First-principles data

According to SOGGA11, orthorhombic Ga2AlSb3 (gallium aluminum antimonide) in Pmm2 has a calculated largest energy gap near the Fermi level of 0.416 eV and a calculated occupied-unoccupied gap of 0.416 eV. According to r2SCAN, tetragonal intermetallic Ti4CuGa5 (101) in P4/m (slab thickness = 13.1 Å) has a specific surface energy of 2.15 J/m^2. At the mBEEF level, neutral antisite S on the Se sublattice (site 3 of 3) in trigonal Hf3ZrS5Se3 in P3m1 (36 atoms per supercell, pure elements as reference) (remark: doubtful: it includes the strain energy of another functional's geometry) shows a defect formation energy of -0.53 eV. According to HSE06, Zn6S3Se2Te in P3m1 has a calculated largest energy gap near the Fermi level of 1.236 eV and a calculated occupied-unoccupied gap of 1.236 eV.